According to r2SCAN meta-GGA, a neutral Sn vacancy (4-fold site) in TiSn2 [Fddd] (36-atom cell) has a mean outward shift of the defect site's first shell of neighbours of 0.027 Å and a largest shift of a host atom of 0.305 Å.

At the r2SCAN meta-GGA level, a V_Al^{0} center in Heusler ScAu2Al (32-site supercell) shows a mean outward shift of the defect site's first shell of neighbours of 0.050 Å and a largest shift of a host atom of 0.051 Å.

According to r2SCAN meta-GGA, a neutral Y-on-Sn antisite in YRh2Sn [P4/mmm] (32-atom cell) has a mean outward shift of the defect site's first shell of neighbours of 0.060 Å and a largest shift of a host atom of 0.173 Å.

At the r2SCAN meta-GGA level, a Ni_Nb^{0} center in NbNi5 [F-43m] (24-site supercell) shows a mean outward shift of the defect site's first shell of neighbours of 0.001 Å and a largest shift of a host atom of 0.040 Å.

According to r2SCAN meta-GGA, a neutral Cd-on-Yb antisite in YbCu4Cd [F-43m] (24-atom cell) has a mean outward shift of the defect site's first shell of neighbours of -0.032 Å and a largest shift of a host atom of 0.051 Å.

According to r2SCAN meta-GGA, a neutral Ni vacancy in Rh3NiB2 [C2/m] (36-atom cell) has a mean outward shift of the defect site's first shell of neighbours of 0.026 Å and a largest shift of a host atom of 0.724 Å.

At the r2SCAN meta-GGA level, a Sc_Hf^{0} center in Sc3HfSn2C2 [P3m1] (32-site supercell) shows a mean outward shift of the defect site's first shell of neighbours of 0.033 Å and a largest shift of a host atom of 0.033 Å.

At the r2SCAN meta-GGA level, a V_Sb^{0} center (site 7 of 7) in In4Ga3Sb7 [Imm2] (28-site supercell) shows a mean outward shift of the defect site's first shell of neighbours of -0.249 Å and a largest shift of a host atom of 1.043 Å.

According to r2SCAN meta-GGA, a V_Pd^{0} center (site 5 of 5) in TiPd14Sn [P4/mmm] (32-site supercell) has a mean outward shift of the defect site's first shell of neighbours of -0.047 Å and a largest shift of a host atom of 0.099 Å.

At the r2SCAN meta-GGA level, a neutral Ru vacancy in LaRu2GeN [Cmcm] (30-atom cell) shows a mean outward shift of the defect site's first shell of neighbours of 0.199 Å and a largest shift of a host atom of 0.205 Å.

According to r2SCAN meta-GGA, a V_Ga^{0} center in SrZnGa [Imm2] (24-site supercell) has a mean outward shift of the defect site's first shell of neighbours of 0.050 Å and a largest shift of a host atom of 0.285 Å.

According to r2SCAN meta-GGA, a V_Hf^{0} center (site 2 of 4) in HfSiC2 [P3m1] (48-site supercell) has a mean outward shift of the defect site's first shell of neighbours of 0.102 Å and a largest shift of a host atom of 0.147 Å.